Within DFT-PBEsol, Hf2SnGeO8 [Immm] is found to have a harmonic mean of the directional hole effective masses of 1.637 m_e, an arithmetic mean of the Voigt and Reuss shear moduli of 101.7 GPa, an E_VRH of 263.6 GPa, a largest normal-mode wavenumber at the simulation cell's Brillouin-zone center of 783.8 cm-1, a mixing energy relative to HfGeO4 and HfSnO4 in the Cmmm structure of 3.934 meV/atom and a VRH Poisson's ratio of 0.296. Within DFT-PBE, ordered Ga0.5Al0.5Sb(11-20) [R3m] (t_film = 8.8 Å) is found to have a CBM depth below vacuum of 3.96 eV. Cl at the Se position (site 2 of 2) in Mg2MnSe3 [C2/m] (1 of 18 replaced) was studied in DFT-PBEsol, where its substitution energy equals 0.36 eV. Within DFT-r2SCAN, Cu2Sb-type manganese aluminum germanide(100) [P4/nmm] (t_film = 3.8 Å) is found to have a magnetization M of 1.26 μ_B/atom. Within DFT-r2SCAN, Ge [Ia-3] is found to have a mean density of states in a window of roughly ±0.4 eV centred on E_F of 0.149 states/eV per atom. As measured, unstrained Al4C3 (R-3m) has a band gap of 3.0 eV (approximate value). Al4C3 (tetraaluminium tricarbide) [C2/m] (at a (11-20) biaxial strain of +1.2%) was studied in PBE+D3, where its calculated maximum gap around the Fermi energy equals 1.224 eV and its calculated E_gap (HOMO-LUMO) equals 1.224 eV. Mg2SiGeO6 [Cm] was studied in MACE-MPA-0 (machine-learned potential), where its K_0 equals 141 GPa. Within r2SCAN+D3(BJ), the neutral Ga vacancy (site 1 of 8) in ordered GaTe0.125Se0.875 [P3m1] (48-atom supercell) (remark: doubtful) is found to have a net spin magnetic moment per cell of 0.242 Bohr magnetons and a max. atomic spin moment m_s of 0.015 Bohr magnetons. Within DFT-PBE, LiCrSSe(11-20) [R3m] (t_film = 3.6 Å) is found to have a specific surface energy of 0.49 J m-2. ordered Sn0.5Ge0.5O2(100) [I-4m2] (t_film = 7.8 Å) was studied in DFT-PBEsol, where its VBM depth below vacuum equals 6.79 eV. Experiment gives the (110) surface of InSb (F-43m) an ionisation energy of 4.77 eV (single crystal, (110) face, photoelectric threshold). The (110) surface of zinc-blende InSb [F-43m] (14.1 Å film) was studied in DFT-PBE, where its VBM depth below vacuum equals 4.51 eV. When HfC (Fm-3m) is measured, the work function is 3.47 eV (298 K). Within DFT-PBE, rock-salt hafnium(IV) carbide(001) (t_film = 16.1 Å) is found to have a work function of 4.26 eV. Within LAK, anhydrite (anhydrous calcium sulfate) [Cmcm] is found to have a calculated VBM–CBM gap of 6.84 eV. InGaSe3(11-20) [R3c] (t_film = 13.6 Å) was studied in DFT-r2SCAN, where its VBM depth below vacuum equals 6.15 eV. Within DFT-r2SCAN, HfZrCN(11-20) [R3m] (t_film = 6.5 Å) (remark: doubtful) is found to have a mean density of states in a window of roughly ±0.2 eV centred on E_F of 0.468 states/eV per atom. As measured, Al (Fm-3m) has a mean surface energy of 1.14 J/m² (at 23-32% of melting temperature, possibly oxidized surface, void annealing). fcc aluminium(001) (t_film = 8.0 Å) was studied in optB88-vdW, where its specific surface energy equals 0.95 J m-2. HfTa2C3 [Immm] was studied in PET-OMat-S (machine-learned potential), where its formation energy per atom equals -0.79 eV per atom. The (101) surface of SrCo2Ge2 [I4/mmm] (7.5 Å film) was studied in DFT-PBE, where its calculated VBM–CBM gap equals 0.00 eV. Within PBE+SOC, a sheet of V2MoReS8 (remark: doubtful) is found to have a mean density of states in a window of roughly ±0.4 eV centred on E_F of 0.298 states/eV per atom. Within DFT-r2SCAN, CaMg3 [Fm-3m] is found to have a lattice constant a of 7.454 angstrom. A two-dimensional (2D) nanosheet of LiAgReI6 [R3] (1L) was studied in HSE06@PBE, where its max. atomic spin moment m_s equals 2.109 Bohr magnetons. N substituting for O in MnIn2O4 [I41/amd] (1 in 16) was studied in DFT-r2SCAN, where its lattice constant a equals 6.371 angstrom, its c-axis lattice parameter equals 9.006 angstrom, its average distance from the impurity site to the 4 nearest atoms equals 2.123 angstrom and its volumetric strain based on volume per atom equals -0.755 %. Within DFT-PBE, Fe3CoB2(110) [Fmm2] (t_film = 5.4 Å) is found to have a specific surface energy of 2.66 J m-2. Within MACE-MPA-0 (machine-learned potential), Al at the In position (6-fold site) in Ni3In2S2 shandite (1 of 8 replaced) is found to have a substitution energy of -0.07 eV. In experiments on TiO2 (phase not stated), the electron affinity is 4.2 eV (approximate, solar cell photoanode). titanium(IV) oxide-B(100) (t_film = 11.8 Å) was studied in rev-vdW-DF2, where its CBM depth below vacuum equals 4.99 eV. Within PBE+D3(BJ), InAl2(10-10) [P-3m1] (t_film = 15.9 Å) is found to have a work function of 3.84 eV. Within DFT-PBEsol, As at the S position in a sheet of GaSBr (25% As-doped) is found to have a vertical height h between the lowest and highest atoms of 5.951 angstrom, an average distance from the impurity site to the 4 nearest atoms of 2.530 angstrom and a relative change in area per atom of -1.554 %. Au substituting for Pt in Mg3Pt2Al [Fd-3m] (1 in 8) was studied in PET-OMat-S (machine-learned potential), where its substitution energy equals 0.95 eV. Within LAK, TiV2H4 [I41/a] (remark: doubtful: it includes the strain energy of another functional's geometry) is found to have a formation energy per atom of -0.28 eV per atom. Sr2AgAuBi2(11-20) [P-6m2] (t_film = 7.4 Å) was studied in PBE+D4 (remark: doubtful: it includes the strain energy of another functional's geometry), where its specific surface energy equals 0.74 J m-2. Within DFT-PBEsol, Pb3Se2Te(110) [I4/mmm] (t_film = 6.2 Å) (remark: doubtful) is found to have a specific surface energy of 0.15 J m-2. RhCo [P63/mmc] was studied in vdW-DF2, where its mean density of states in a window of roughly ±0.2 eV centred on E_F equals 1.337 states/eV per atom, its avg. Fermi velocity v_F equals 3.151 10⁵ m/s, its spin polarisation near the Fermi level equals -31.82 % and its max. atomic spin moment m_s equals 1.801 Bohr magnetons.